Calculations on the gas-phase dissociation VH(vinyl)3 → VH(vinyl)2 + C2H3 with PBE0-D3(BJ)//ωB97X-D3(BJ) (remark: not checked against measurements) yield a bond dissociation energy D_0 of 2.10 eV.

Calculations on the gas-phase dissociation NbF5(SMe2) → NbF5 + Me2S with B2GP-PLYP-D3(BJ)//ωB97X-D3(BJ) (remark: not checked against measurements) yield a bond dissociation energy D_0 of 0.98 eV.

Calculations on the gas-phase dissociation Ni(Me-amd)2 → Ni(Me-amd) + Me-amd (Me-amd: N,N'-dimethylacetamidinato) with r2SCAN-D4//ωB97X-D3(BJ) (remark: not checked against measurements) yield a bond dissociation energy D_0 of 3.85 eV.

Calculations on the gas-phase dissociation Ni(MeCp)(OH) → Ni(MeCp) + OH with CCSD(T)//ωB97X-D3(BJ) (remark: not checked against measurements) yield a bond dissociation energy D_0 of 4.17 eV.

Calculations on the gas-phase dissociation Cr(C2Me2)(CO)4 → Cr(C2Me2)(CO)3 + CO (C2Me2: 2-butyne) with ωB97M-V//ωB97X-D3(BJ) (remark: not checked against measurements; far from the other functionals; a ground state's spin is unsure) yield a bond dissociation energy D_0 of 1.60 eV.

Calculations on the dissociation of gaseous SbH2(NiPr2) into SbH2 and NiPr2 with r2SCAN-D4//ωB97X-D3(BJ) (remark: not checked against measurements) yield a bond dissociation energy D_0 of 1.70 eV.

With PBE0-D3(BJ)//ωB97X-D3(BJ), we obtain for the gas-phase dissociation Ti(NEt2)4 → Ti(NEt2)3 + NEt2 (remark: not checked against measurements) a bond dissociation energy D_0 of 3.17 eV.

Calculations on the dissociation of gaseous SnCl3(NSi2H6) into SnCl3 and NSi2H6 with CCSD(T)//ωB97X-D3(BJ) (remark: not checked against measurements) yield a bond dissociation energy D_0 of 3.50 eV.

With ωB97M-V//ωB97X-D3(BJ), we obtain for the gas-phase dissociation Mg(OH)(dmap) → Mg(OH) + dmap (dmap: 1-dimethylamino-2-propoxo) (remark: not checked against measurements) a bond dissociation energy D_0 of 4.91 eV.

With ωB97M-V//ωB97X-D3(BJ), we obtain for the gas-phase dissociation Zr(NMe2)3(OSiH3) → Zr(NMe2)3 + SiH3O (remark: not checked against measurements) a bond dissociation energy D_0 of 5.87 eV.

Calculations on the gas-phase dissociation Sb(NHMe)3 → Sb(NHMe)2 + NHMe with r2SCAN-D4//ωB97X-D3(BJ) (remark: not checked against measurements) yield a bond dissociation energy D_0 of 2.39 eV.

With ωB97M-V//ωB97X-D3(BJ), we obtain for the gas-phase dissociation RhCp(CO)(NCMe) → RhCp(NCMe) + CO (NCMe: acetonitrile) (remark: not checked against measurements) a bond dissociation energy D_0 of 1.63 eV.

With CCSD(T)//ωB97X-D3(BJ), we obtain for the gas-phase dissociation SnMe2(NMe2) → SnMe(NMe2) + CH3 (remark: not checked against measurements) a bond dissociation energy D_0 of 1.16 eV.

Calculations on the reaction MoCl5(NiPr2)(g) → MoCl4(NiPr2)(g) + Cl(g) with PBE0-D3(BJ)//ωB97X-D3(BJ) (remark: not checked against measurements) yield a bond dissociation energy D_0 of 1.03 eV.

With ωB97M-V//ωB97X-D3(BJ), we obtain for the gas-phase dissociation MnCp(CO)2(NCMe) → Mn(CO)2(NCMe) + Cp (NCMe: acetonitrile) (remark: not checked against measurements; the double hybrid and the other functionals disagree; spin-contaminated) a bond dissociation energy D_0 of 3.78 eV.

With ωB97M-V//ωB97X-D3(BJ), we obtain for the gas-phase dissociation Pd(MeCp)(allyl) → Pd(MeCp) + allyl (remark: not checked against measurements) a bond dissociation energy D_0 of 2.82 eV.

With r2SCAN-D4//ωB97X-D3(BJ), we obtain for the dissociation of gaseous Cr(CO)5(OH2) into Cr(CO)5 and H2O (remark: not checked against measurements) a bond dissociation energy D_0 of 0.83 eV.

With PBE0-D3(BJ)//ωB97X-D3(BJ), we obtain for the gas-phase dissociation CoCp(C2Me2)(CO) → CoCp(CO) + MeC≡CMe (C2Me2: 2-butyne) (remark: not checked against measurements) a bond dissociation energy D_0 of 0.80 eV.

Calculations on the gas-phase dissociation ScPhCl2 → ScCl2 + Ph with r2SCAN-D4//ωB97X-D3(BJ) (remark: not checked against measurements) yield a bond dissociation energy D_0 of 3.38 eV.

Calculations on the gas-phase dissociation LaCl2(NEtMe) → LaCl2 + NEtMe with CCSD(T)//ωB97X-D3(BJ) (remark: not checked against measurements) yield a bond dissociation energy D_0 of 3.88 eV.